DFT results

Ti$_5$Ru$_3$, slab model of the (110) surface, about 9 Å thick, with Fe for the outermost Ru
functional: SOGGA
electronic DOS in a window of about ±0.2 eV centered on the Fermi energy: 0.792 states/eV per atom

Fe2CoAl (F-43m), (110) surface, 9.9 Å film
functional: DFT (r2SCAN)
electronic DOS in a window of about ±0.2 eV centered on the Fermi energy: 0.681 states/eV per atom
spin polarisation near the Fermi level: -45.40 %
maximum atom-resolved spin moment: 2.928 μ_B

Ca$_2$Pd$_2$Bi, slab model of the (100) surface, about 8 Å thick (on the ordered crystal's own axes)
functional: DFT (r2SCAN)
remark: doubtful
electronic DOS in a window of about ±0.2 eV centered on the Fermi energy: 0.315 states/eV per atom

Ta3Al2 (P4/mbm), (100) surface, 6.9 Å film
functional: DFT-PBEsol
electronic DOS in a window of about ±0.2 eV centered on the Fermi energy: 0.799 states/eV per atom

Sr6PtBi2 (P-62m)
functional: hybrid DFT (HSE06)
electronic DOS in a window of about ±0.2 eV centered on the Fermi energy: 0.573 states/eV per atom

rhombohedral LaPdAuAg(11-20) slab (R3m), 11.5 Å film
functional: hybrid DFT (HSE06)
electronic DOS in a window of about ±0.2 eV centered on the Fermi energy: 0.367 states/eV per atom

orthorhombic ZrMoN$_2$(010) slab (Pnma), 4.5 Å film
functional: r²SCAN+SOC
electronic DOS in a window of about ±0.2 eV centered on the Fermi energy: 0.572 states/eV per atom

cubic VPt$_3$(311) slab (Pm-3m), 5.8 Å film
functional: DFT-PBEsol
electronic DOS in a window of about ±0.2 eV centered on the Fermi energy: 1.137 states/eV per atom
spin polarisation near the Fermi level: 21.00 %
maximum atom-resolved spin moment: 1.013 μ_B

La2Al2Se (R-3m), (11-20) surface, 8.7 Å film
functional: DFT-PBEsol
electronic DOS in a window of about ±0.2 eV centered on the Fermi energy: 0.674 states/eV per atom

cubic Pu$_3$Ga (Pm-3m)
functional: DFT (LDA)
remark: not the ground state
electronic DOS in a window of about ±0.2 eV centered on the Fermi energy: 3.344 states/eV per atom
⟨v$_F$⟩: 1.213 10⁵ m/s
spin polarisation near the Fermi level: 59.11 %
maximum atom-resolved spin moment: 4.747 μ_B

orthorhombic Ti$_3$Ir$_2$CuGaAl$_2$(010) slab (Amm2), 18.6 Å film
functional: HSE12s
electronic DOS in a window of about ±0.2 eV centered on the Fermi energy: 0.392 states/eV per atom

trigonal Co$_2$Ga$_2$Ge(10-10) slab (P-3m1), 6.8 Å film
functional: DFT (r2SCAN)
electronic DOS in a window of about ±0.2 eV centered on the Fermi energy: 0.756 states/eV per atom

MnNi$_2$, slab model of the (001) surface, about 11 Å thick ({100} on the underlying cubic axes), with Co for the outermost Mn
functional: BEEF-vdW
remark: doubtful
electronic DOS in a window of about ±0.2 eV centered on the Fermi energy: 1.100 states/eV per atom

tetragonal Ti$_3$GaC(101) slab (P4/mbm), 11.8 Å film
functional: hybrid DFT (HSE06)
electronic DOS in a window of about ±0.2 eV centered on the Fermi energy: 0.464 states/eV per atom

CaMnSb2 (P4/nmm), (100) surface, 8.6 Å film
functional: hybrid DFT (HSE06)
remark: not the ground state
electronic DOS in a window of about ±0.2 eV centered on the Fermi energy: 0.242 states/eV per atom
spin polarisation near the Fermi level: 55.54 %
maximum atom-resolved spin moment: 3.944 μ_B

trigonal MgZrSb$_2$(10-10) slab (P-3m1), 14.1 Å film
functional: DFT (LDA)
electronic DOS in a window of about ±0.2 eV centered on the Fermi energy: 0.353 states/eV per atom